Calculated properties

## o-HfO2 in #29, Y substitutional on Hf next to H in an interstitial position, charge -1, spin 1/2, about C1 symmetry, nucleus: Hf with 7 O at 2.01 to 2.27 Å and 1 H at 2.18 Å, 2.18 Å from the atom with the most spin
DD-PBE0 on HSE06 geometries results
remark: this charge is never the stable one; the electron may be partly the host's own; the isotropic part lacks core polarization
A_iso(¹⁷⁷Hf): 21.6 MHz
¹⁷⁷Hf anisotropic hyperfine parameter b (A∥ = a + 2b): 8.06 MHz

## quartz (SiO2) in #154, Ga substitutional on Si next to a Ge substitutional on Si, charge +1, spin 1, about C1 symmetry, nucleus: Ge with 4 O at 1.70 to 1.83 Å, part of the defect, 1.83 Å from the atom with the most spin
PBEsol on HSE06 geometries results
remark: not a gapped ground state in this method
⁷³Ge quadrupolar coupling constant: -36.3 MHz
Voronoi spin population of the atom: -0.007 electrons